{"compound": "zinc-blende InP", "space_group": "F-43m", "system": "Ge on P's site, net spin 1 μB at charge 0 and 0 μB at charge -1", "method": "HSE06", "remark": "such barriers missed their lab check, and real ones can be far lower", "ΔEb for electron capture, q = 0 (classical, from potential energy curves along the configuration coordinate) [eV]": 0.47}
{"compound": "gaseous ReO2(OMe)", "system": "name: methoxodioxorhenium", "method": "G0W0@ωB97X-D3(BJ)//ωB97X-D3(BJ)", "remark": "not checked against measurements", "binding energy of occupied level 1 counted down from the HOMO, degenerate levels counted once [eV]": 9.0, "binding energy of occupied level 2 counted down from the HOMO, degenerate levels counted once [eV]": 11.8, "binding energy of occupied level 3 counted down from the HOMO, degenerate levels counted once [eV]": 12.3, "binding energy of occupied level 4 counted down from the HOMO, degenerate levels counted once [eV]": 13.2, "binding energy of occupied level 5 counted down from the HOMO, degenerate levels counted once [eV]": 13.6, "binding energy of occupied level 6 counted down from the HOMO, degenerate levels counted once [eV]": 13.9}
{"compound": "hydroxyl-covered wurtzite-type ZnO(0001) bearing 5.6 bridge-bonded OH groups per square nanometer", "system": "C atom (bonded to 2 H, C and Zn, and to Zn of the surface) of intact adsorbed ZnEt2, coverage 0.92 per nm²", "method": "HSE06 ΔSCF on r2SCAN+rVV10 geometries", "remark": "its lab check passed, but had no case like this; the slab has an unscreened polarization field; the slab's own field lowers the top's lines by roughly 0.2 eV against the substrate's; at best metastable, as a reacted form is lower; a bond of the surface opens", "EB(C 1s) (adsorbate-free surface E_vac = 0, calibrated to one experimental line) [eV]": 287.70}
{"compound": "gaseous Y(NCO)3", "system": "name: tris(isocyanato)yttrium", "method": "ωB97M-V//ωB97X-D3(BJ)", "proportion of Y 5s character in the extra electron's orbital in the optimised anion structure [%]": 46, "proportion of Y 4d character in the extra electron's orbital in the optimised anion structure [%]": 32, "portion of the geometry-optimised anion's extra-electron orbital falling outside the shells occupied in the free atoms [%]": 19, "RMS orbital radius of the additional electron in the relaxed negative ion [angstrom]": 2.1}
{"compound": "HfO₂/SiO₂ (both amorphous) between (001)-oriented TiN electrodes with O added at an areal density of 1.7 nm⁻²", "system": "N atom (bonded to 4 Ti at 2.04 to 2.20 Å and 1 Hf at 2.30 Å; 2.1 Å from the defect's centre; in the electrode's outer plane against the amorphous HfO2) at a Ti vacancy (in the electrode's outer plane against the amorphous HfO2) in a stack", "method": "LAK ΔSCF on r2SCAN geometries", "remark": "atoms' shifts narrowly missed their lab check; one small model of the interface; the stack has a lower, rebuilt form", "ΔBE (N 1s, same atom, with defect minus without) [eV]": -0.60}
{"compound": "non-crystalline HfO₂ layer over a non-crystalline InGaZnO₄ underlayer", "system": "O atom (bonded to 2 Zn at 1.87 to 1.92 Å and 1 In at 2.03 Å; 2.5 Å from the defect's centre; 0.4 Å into the amorphous InGaZnO4 from the interface) at an O vacancy (charge +2; 2.4 Å into the amorphous InGaZnO4 from the interface) in a stack", "method": "PBEsol ΔSCF on HSE06 geometries", "remark": "atoms' shifts narrowly missed their lab check; one small model of the interface; includes a wider rearrangement of the stack; atoms move off their sites", "ΔBE (O 1s, same atom, with defect minus without) [eV]": 0.70, "initial-state contribution to the O 1s core-level shift relative to the same atom without the defect [eV]": 0.75, "final-state (screening) contribution to the O 1s binding energy shift relative to the same atom in the defect-free structure [eV]": -0.05}
{"compound": "isolated Co adatom on Al(111) with 25% Ag in the top layer", "method": "r2SCAN+rVV10", "remark": "this method missed its lab check on metal adatoms; a lower site may have been missed; functionals disagree on its spin; the added element's arrangement is assumed; one such structure, met by chance", "adsorption energy from the free atom, once it has entered or rearranged the surface [eV]": -4.499}
{"compound": "reaction Ir(cod)(Cp)* + O* → Ir(cod)* + cyclo[CH(O)CHCHCHCH]* on Ir(211) precovered with 7.7 O per nm²", "system": "1.82 nm² cell, cod: 1,5-cyclooctadiene", "method": "harmonic transition-state theory on rev-vdW-DF2", "remark": "this method missed its lab check on clean surfaces' barriers; the path may rise further; the barrier may be too low, as DFT didn't follow the whole path; only an estimate, as no saddle converged; may be too fast, as any rise to the separated fragments isn't counted", "base-10 logarithm of the per-site forward rate constant in s⁻¹ at 200 °C and unit coverages": -2.0, "base-10 logarithm of the per-site forward rate constant in s⁻¹ at 300 °C and unit coverages": 0.6, "base-10 logarithm of the per-site forward rate constant in s⁻¹ at 400 °C and unit coverages": 2.5}
{"compound": "O-deficient orthorhombic Pca2_1 ZrO₂ with uncompensated vacancies on 3.12% of the O sites", "system": "clamped to the polar phase's (001) plane at -2% biaxial strain, in its own lowest orientation, Zr32O62 cell", "method": "r2SCAN+rVV10", "effective coordination number around Zr": 6.5, "average bond length lav of Zr [angstrom]": 2.143, "effective coordination number around O": 3.4, "average bond length lav of O [angstrom]": 2.142}
{"compound": "SiO₂ on pseudomorphic Si₀.₇₅Ge₀.₂₅(001) with the in-plane lattice constant of Si", "system": "Si dangling bond (backed by two Si and one Ge, a model of the Pb1 centre) near the interface, 1.0 Å into the Si0.75Ge0.25 from interface 1, total charge 0, reaction: Si• + H2S → Si-SH + H", "method": "RPBE", "remark": "one path at one site in one model; an end point may not be fully relaxed; not checked against measurements", "initial-state energy relative to the isolated neutral dangling bond and gas-phase H₂S [eV]": 0.87, "transition-state energy relative to the isolated neutral dangling bond and gas-phase H₂S [eV]": 2.72}
{"compound": "amorphous InGaZnO₄ surface with 6.9 OH groups per nm²", "system": "band of the bend of OH bonded to Ga and In (mixed with the bend of OH bonded to two Zn; the 3rd highest in wavenumber of 4 such; one mode per cell) at the reacting site after the step O-H* + WF6 → O-WF5* + HF, 1.2 nm² cell", "method": "PBEsol", "remark": "not checked against measurements; one small patch, and a learned potential made the glass; the product may have lower forms", "infrared intensity per cell for polarization perpendicular to the surface [km/mol]": 1.3}
{"compound": "diffusion of the pair of substitutional Si and a vacancy on Rh sites along the Σ3 (111)[1-10] symmetric tilt grain boundary in CsCl-type RhAl", "method": "PBEsol", "remark": "not checked against measurements; a path might leave an antisite behind", "barrier height for diffusive migration along [11̄0] [eV]": 1.89, "barrier height for diffusive migration along [112̄] [eV]": 1.89, "lowest activation energy for migration along the boundary minus that in the bulk [eV]": -1.56, "migration barrier in the easiest direction minus the bulk's, plus the segregation energy [eV]": -4.39}
{"compound": "clean β-Si₃N₄(0001) surface", "system": "B atom (in B2H5; bonded to 3 H and B, and to N of the surface; B-B 1.85 Å, B-surface N 1.54 Å) of reacted B2H6 (split into B2H5 (on N and Si) and H (on Si)), coverage 0.67 per nm²", "method": "PBEsol ΔSCF on r2SCAN+rVV10 geometries", "remark": "not checked against measurements; the surface is metastable, as it has a lower form; other products may be lower", "ΔEB(B 1s) relative to B coordinated by 4 H and one B in B₂H₆ gas [eV]": -0.30}
{"compound": "uncovered (110) face of molybdenum", "system": "band of the C-H stretch of CH3 bonded to three Mo (one mode per cell) at the reacting site before the step Me* → CH2* + H* (earlier: Me is adsorbed alone), 1.1 nm² cell", "method": "r2SCAN+rVV10", "remark": "not checked against measurements", "infrared intensity per cell for polarization perpendicular to the surface [km/mol]": 0.1}
{"compound": "Co(acac)_ad → Co_ad + acac_ad on CoSi₂(110) (Co/Si termination)", "system": "acac: acetylacetonate", "method": "rev-vdW-DF2", "remark": "the barrier may be too low, as DFT didn't follow the whole path", "breaking Co-C bond distance at the TS [angstrom]": 2.84, "magnitude of the TS imaginary frequency with the slab atoms held fixed [cm^-1]": 59, "net atomic Bader charges summed over the adsorbate in the transition state [e]": -2.26, "ZPVE correction to the forward barrier height [eV]": 0.00}
{"compound": "Ru(0001) fully covered with fcc-site H", "system": "C atom (bonded to 3 H and Al) of intact adsorbed AlMeCl2, coverage 0.99 per nm²", "method": "r2SCAN on r2SCAN+rVV10 geometries", "C Bader charge (ground state) [e]": -0.72, "Bader charge of C with the core hole (hole charge included) [e]": -1.38, "Bader electrons gained by the adsorbate upon core-hole creation (overestimates the charge transfer)": 0.29}